{"formula": "ThCr2Si2-type Zn₂BaP₂", "xc": "r2SCAN+SOC", "remark": "The undoped crystal's own electrons and holes change the coefficient by 10 μV/K or more up to 10¹⁸ per cm³ at 300 K, up to 10¹⁹ at 600 K and up to 10²⁰ at 900 K, and the second set's often at heavier doping and lower temperature too. Those values, of which some even have their sign reversed, hang on the gap, and on giving electrons and holes the same relaxation time. r2SCAN usually makes a gap too narrow. HSE06 gives these bands a gap of 0.53 eV", "intrinsic carrier conc. (T = 300 K) [per cm³]": 5.5e+17, "intrinsic carrier conc. (T = 600 K) [per cm³]": 5.8e+18, "intrinsic carrier conc. (T = 900 K) [per cm³]": 1.8e+19}
{"formula": "cubic Zn₃CdTe₄", "sg": "P4̄3m", "xc": "HSE06+SOC", "intrinsic carrier conc. (T = 900 K) [per cm³]": 3.4e+14}
{"formula": "O3-NaRhO2", "sg": "R-3m", "xc": "r2SCAN+SOC", "remark": "The undoped crystal's own electrons and holes change the coefficient by 10 μV/K or more up to 10¹⁸ per cm³ at 900 K, and the second set's often at heavier doping and lower temperature too. Those values hang on the gap, and on giving electrons and holes the same relaxation time. r2SCAN usually makes a gap too narrow. HSE06 gives these bands a gap of 3.22 eV; The holes are so heavy that they may hop rather than move in bands, which the calculation assumes", "intrinsic carrier conc. (T = 900 K) [per cm³]": 3.6e+16}
{"formula": "tetragonal Bi₂Sr₄O", "sg": "I4/mmm", "xc": "r2SCAN+SOC", "remark": "The undoped crystal's own electrons and holes change the coefficient by 10 μV/K or more up to 10¹⁸ per cm³ at 900 K, and the second set's often at heavier doping and lower temperature too. Those values hang on the gap, and on giving electrons and holes the same relaxation time. r2SCAN usually makes a gap too narrow. HSE06 gives these bands a gap of 0.86 eV", "intrinsic carrier conc. (T = 600 K) [per cm³]": 1.3e+16, "intrinsic carrier conc. (T = 900 K) [per cm³]": 3.2e+17}